Computed values

When rhombohedral ordered ZnSe0.5Te0.5 [R3m] (R3m configuration, 38% heteroatomic pairs) is calculated with GGA-PBEsol, the atomic volume is 25.1 Å^3/atom.

We ran PET-OMAD-S+D3(BJ) (machine-learned potential) on monoclinic ClSbSe [Cm] and found that its ΔE vs. P21/m order is -1.025 meV per atom.

We ran MACE-MPA-0 (machine-learned potential) on tetragonal GeMn2W [P4/mmm] (remark: without LO-TO splitting) and found that its top zone-centre optical mode is 218 cm⁻¹.

When MnCoPtAl [F-43m] is calculated with vdW-DF2, the DOS near EF (about ±0.2 eV) is 0.206 states/eV per atom, the Fermi velocity averaged over the Fermi surface is 7.805 10⁵ m/s, the spin polarisation of the electronic states near the Fermi level is 94.95 % and the maximum spin magnetic moment on a single atom is 3.460 μB.

We ran SevenNet-0 (machine-learned potential) on WCu3Al2 [P63/mmc] (remark: without LO-TO splitting) and found that its top zone-centre optical mode is 288 cm⁻¹.

We ran DFT-LDA on trigonal PtS6SnZr [P3m1] and found that its computed VBM–CBM gap is 0.51 eV.

We ran HSE on KMnBiCl6 [P312] (spins alternating (10-11) planes) and found that its magnetization M is 0.00 μ_B/atom.

We ran PET-OMat-S (machine-learned potential) on tetragonal Ni2PdPt2Ru [P4/mmm] (+2% isotropic strain within the (001) plane) and found that its strain energy per atom is 8.313 meV per atom and its average in-plane normal stress (+ tensile, − compressive) is 4.730 GPa.